DFT results

formula	symmetry	functional	remark	highest-frequency Γ mode without LO–TO splitting [cm^-1]
KTlCl2	R3m	SevenNet-l3i5 (machine-learned potential)	without LO-TO splitting	151
BaPt4B4	I4/m	PBEsol	without LO-TO splitting	645
CoPt5	Cmmm	MACE-MPA-0 (machine-learned potential)	without LO-TO splitting	184
MgCd4S5	R3m	MACE-MPA-0 (machine-learned potential)	without LO-TO splitting	342
Th2S2SeH2	R-3m	rVV10	without LO-TO splitting	1071
TiTa2NbC4	P4/mmm	PET-OMat-S (machine-learned potential)	without LO-TO splitting	660
TaV5W6	Immm	PBEsol	without LO-TO splitting	306
Y4ScSb5	I4/m	PBEsol	without LO-TO splitting	196
MgAu7Al2	I4/mmm	PET-MAD-S 1.6 (machine-learned potential)	without LO-TO splitting	294
SrPd2In	R-3m	PBEsol	without LO-TO splitting	191
Sc2Se3	R-3m	SevenNet-0+D3(BJ) (machine-learned potential)	without LO-TO splitting	273
Nb2CrMn	Fm-3m	PET-OMat-S (machine-learned potential)	without LO-TO splitting	255
Ta5NbW6	Immm	PBEsol	without LO-TO splitting	237
ordered SnS0.2Se0.8	I4/mmm	PBEsol	without LO-TO splitting	173
Mn2Zr2CGe2	I4/mmm	MACE-MPA-0 (machine-learned potential)	without LO-TO splitting	449
ScPtIn2	I4/mmm	PBEsol	without LO-TO splitting	200
Ta4VGe3	I4/mcm	PET-OMAD-S (machine-learned potential)	without LO-TO splitting	334
Y3MnAl3Si2	P-62m	PET-OMat-S (machine-learned potential)	not the ground state; without LO-TO splitting	296
Hg2Zn3Se2Te3	R3m	PET-OMAD-S (machine-learned potential)	without LO-TO splitting	222
Hf2Pd3In	P-3m1	SevenNet-0 (machine-learned potential)	without LO-TO splitting	143
Mn2Pt6Ni	Fmmm	PET-OMat-S (machine-learned potential)	not the ground state; without LO-TO splitting	245
Zr5Ti4Ir4	I4/m	PET-OMat-S (machine-learned potential)	without LO-TO splitting	288
HfTa3C2As2	P3m1	PBEsol	without LO-TO splitting	634
Mn3Ni	P63/mmc	MEAM (force field)	without LO-TO splitting	245
Mo2Ge3	C2/m	MACE-MPA-0 (machine-learned potential)	without LO-TO splitting	242
Cs2BaCd2Se4	C2/m	PBEsol	without LO-TO splitting	194
ordered In0.2Ga0.8As	I-4m2	SevenNet-l3i5 (machine-learned potential)	without LO-TO splitting	239
ordered MgSe0.8Te0.2	I-4m2	rVV10	without LO-TO splitting	311
Pd8AgZn2	C2/m	PBEsol	without LO-TO splitting	220
In4GeS3	I4/mmm	PBEsol	without LO-TO splitting	211
Fe7Co	Fmmm	PET-OMat-S (machine-learned potential)	without LO-TO splitting	249
RhTaO4	P2/c	PBEsol	without LO-TO splitting	780